Computed values

formula  functional  remark  result
the reaction CF3C(O)O* → CF3CO* + O* on Ru(0001)  rev-vdW-DF2  this method missed its lab check  energy barrier for the surface reaction from the adsorbed initial state 0.72 eV
the reaction Al(CH3)F2* → Al(CH3)F* + F* on Mo(111)  r2SCAN+rVV10//rev-vdW-DF2  the same calculation in rev-vdW-DF2 missed its lab check  energy barrier for the surface reaction from the adsorbed initial state 0.95 eV; apparent activation barrier, referenced to the gas-phase reactant -2.65 eV